DFT results

Cu3Au-type TiIr3, niobium replacing titanium (NbTi), 1 in every 8 substituted by vdW-DF-cx => mean density of states in a window of roughly ±0.4 eV centred on EF 0.685 states/eV per atom
Ti2PtPd in #65, neutral interstitial oxygen atom (O(i)), 32-atom simulation cell by TM => mean density of states in a window of roughly ±0.4 eV centred on EF 1.036 states/eV per atom
ordered Mg0.75Zn0.25Cu2 in #8, silver replacing copper (AgCu) (site 3 of 4), 1 in every 24 substituted by HSE06 hybrid DFT => mean density of states in a window of roughly ±0.4 eV centred on EF 0.292 states/eV per atom
Ta3TiC3Si in #8, neutral vacant carbon site (VC) (next to 3 Ta and 2 Ti), 24-atom simulation cell by DFT-LDA => mean density of states in a window of roughly ±0.4 eV centred on EF 0.387 states/eV per atom
PdCuAl2 in #123, neutral vacant copper site (VCu), 32-atom simulation cell by DFT (PBEsol) => mean density of states in a window of roughly ±0.4 eV centred on EF 0.221 states/eV per atom
La2Mo2O7 in I41/amd by DFT (PBEsol) => mean density of states in a window of roughly ±0.4 eV centred on EF 0.310 states/eV per atom, spin polarization near the Fermi level 80.54 %, maximum spin magnetic moment on a single atom 1.261 μB
BaSbAs in #11, strontium replacing barium (SrBa), 1 in every 8 substituted by r2SCAN meta-GGA => mean density of states in a window of roughly ±0.4 eV centred on EF 0.298 states/eV per atom
Ba2Pd3AuIn4 in C222, La substituting for Ba, 1 in 6 by MS-PBEl => mean density of states in a window of roughly ±0.4 eV centred on EF 0.569 states/eV per atom